Q: What does optB88-vdW give for a (0001) film of Ir2In3 (about 11 Å thick, with Ga for the outermost In)?
A: The N(E) within ~0.2 eV of EF is 0.504 states/eV per atom.

Task: estimate the N12 result for the (11-20) face of Nb2CuC (space group P63/mmc, hexagonal) (7.8 Å thick film).
Answer: N(E) within ~0.2 eV of EF 0.751 states/eV per atom

Task: estimate the HISS result for the (010) face of TiRh (space group Cmcm, orthorhombic) (9.3 Å thick film).
Answer: N(E) within ~0.2 eV of EF 0.334 states/eV per atom

Task: estimate the r2SCAN+rVV10+SOC result for the (100) face of CaAgCuSi2 (space group I-4m2, tetragonal) (8.2 Å thick film).
Answer: N(E) within ~0.2 eV of EF 0.324 states/eV per atom

Task: estimate the DFT (LDA) result for BaAu2SnSb (space group I-4m2, tetragonal).
Answer: N(E) within ~0.2 eV of EF 0.366 states/eV per atom

Q: What does DFT-PBEsol give for Ta4WRu (space group P4/mmm, tetragonal)?
A: The N(E) within ~0.2 eV of EF is 0.503 states/eV per atom, the isotropic shear modulus μ (Hill approximation) is 87.22 GPa, the VRH Young's modulus is 234.3 GPa, the elastic modulus C11 is 367.2 GPa, the elastic modulus C12 is 218.0 GPa and the elastic modulus C13 is 178.5 GPa.

Q: What does DFT (LDA) give for the (110) face of Au5AgZn4 (space group P4/mmm, tetragonal) (4.3 Å thick film)?
A: The N(E) within ~0.2 eV of EF is 0.325 states/eV per atom.

Q: What does DFT-HSE06 give for the (100) face of Pd8Au (space group I4/mmm, tetragonal) (4.1 Å thick film)?
A: The N(E) within ~0.2 eV of EF is 1.056 states/eV per atom.

Q: What does SOGGA give for the (10-10) face of ScAuIn (space group P63/mmc, hexagonal) (8.3 Å thick film)?
A: The N(E) within ~0.2 eV of EF is 0.654 states/eV per atom.

Q: What does DFT-HSE06 give for K2N2F (space group C2/m, monoclinic)?
A: The N(E) within ~0.2 eV of EF is 0.386 states/eV per atom.

Task: estimate the DFT-r2SCAN result for the (10-10) face of MgHfSn2 (space group R-3m, rhombohedral) (8.6 Å thick film).
Answer: N(E) within ~0.2 eV of EF 0.392 states/eV per atom

Task: estimate the HISS result for the (11-20) face of MnFe2Co (space group P-6m2, hexagonal) (4.9 Å thick film).
Answer: N(E) within ~0.2 eV of EF 0.184 states/eV per atom, electron spin polarization in an energy window around EF 47.86 % and maximum spin magnetic moment on a single atom 4.230 Bohr magnetons

Task: estimate the DFT-PBEsol result for the (110) face of Ti4Nb3 (space group I4/mmm, tetragonal) (9.2 Å thick film).
Answer: N(E) within ~0.2 eV of EF 1.565 states/eV per atom

Q: What does r2SCAN+rVV10 give for the (001) face of Ba4InO (space group I41/a, tetragonal) (13.5 Å thick film)?
A: The N(E) within ~0.2 eV of EF is 1.032 states/eV per atom.

Task: estimate the DFT-r2SCAN result for the (100) face of WRu4Al3 (space group I4/mmm, tetragonal) (4.2 Å thick film) (remark: doubtful).
Answer: N(E) within ~0.2 eV of EF 1.075 states/eV per atom

Q: What does SG4 give for the (110) surface of V3Cr (space group P4/mmm) (4.1 Å film)?
A: The N(E) within ~0.2 eV of EF is 1.699 states/eV per atom.

Q: What does PBEsol+D3(BJ) give for a film, in (010) orientation, of Mg3Ga2Al (approximately 7 Å in thickness, {001}-oriented in the parent tetragonal frame, indium in place of the outermost magnesium) (remark: doubtful)?
A: The N(E) within ~0.2 eV of EF is 0.419 states/eV per atom.

Q: What does rev-vdW-DF2 give for a sheet of 1T'-WTe2 (space group P21/m) (2 layers)?
A: The N(E) within ~0.2 eV of EF is 0.183 states/eV per atom.

Q: What does DFT-r2SCAN give for the (110) face of V2NbTa2C5 (space group I4/mmm, tetragonal) (6.5 Å thick film)?
A: The N(E) within ~0.2 eV of EF is 0.459 states/eV per atom.

Task: estimate the DFT (LDA) result for a film, in (010) orientation, of Sc6SiSe5 (~12 Å thick ({110} of the parent cubic lattice), outermost Sc replaced by Y).
Answer: N(E) within ~0.2 eV of EF 0.562 states/eV per atom

Q: What does rev-vdW-DF2 give for the (100) face of SrMgAu5 (space group I-4m2, tetragonal) (10.7 Å thick film)?
A: The N(E) within ~0.2 eV of EF is 0.370 states/eV per atom.

Q: What does DFT-PBEsol give for the (100) face of SrCu2AsSb (space group P4/nmm, tetragonal) (8.8 Å thick film) (remark: doubtful)?
A: The N(E) within ~0.2 eV of EF is 0.479 states/eV per atom.

Task: estimate the DFT-PBEsol result for IrRhCoNi (space group R3m).
Answer: N(E) within ~0.2 eV of EF 1.373 states/eV per atom, mean carrier speed at the Fermi energy 2.899 10⁵ m/s, electron spin polarization in an energy window around EF -29.12 %, isotropic shear modulus μ (Hill approximation) 142.0 GPa, VRH Young's modulus 363.7 GPa and elastic modulus C11 515.2 GPa

Q: What does DFT-PBEsol give for the (0001) surface of MgPd4Sn2 (space group R-3m) (14.5 Å film)?
A: The N(E) within ~0.2 eV of EF is 0.489 states/eV per atom.

Q: What does DFT-HSE06 give for the (010) face of La3In2 (space group Immm, orthorhombic) (11.1 Å thick film)?
A: The N(E) within ~0.2 eV of EF is 0.721 states/eV per atom.

Task: estimate the DFT-HSE06 result for the (100) surface of La5IrGa2 (space group Pbam) (7.9 Å film).
Answer: N(E) within ~0.2 eV of EF 0.817 states/eV per atom

Q: What does r2SCAN+D3(BJ) give for the (110) face of TiV4Pt5 (space group P4/mmm, tetragonal) (7.6 Å thick film)?
A: The N(E) within ~0.2 eV of EF is 1.184 states/eV per atom.

Task: estimate the optB88-vdW result for Sc2HfZn6 (space group P6/mmm, hexagonal).
Answer: N(E) within ~0.2 eV of EF 0.740 states/eV per atom

Task: estimate the DFT-HSE06 result for the (001) surface of FeAs4 (space group C2/m) (9.3 Å film).
Answer: N(E) within ~0.2 eV of EF 0.326 states/eV per atom

Q: What does DFT-HSE06 give for the (110) face of Ni5Si2 (space group Cccm, orthorhombic) (10.0 Å thick film)?
A: The N(E) within ~0.2 eV of EF is 0.426 states/eV per atom.

Q: What does SOGGA give for the (311) face of L12 Pt3Ag (7.1 Å thick film) (remark: doubtful)?
A: The N(E) within ~0.2 eV of EF is 1.232 states/eV per atom.

Task: estimate the DFT (LDA) result for La3AuZn2 (space group P4/mmm, tetragonal).
Answer: N(E) within ~0.2 eV of EF 0.999 states/eV per atom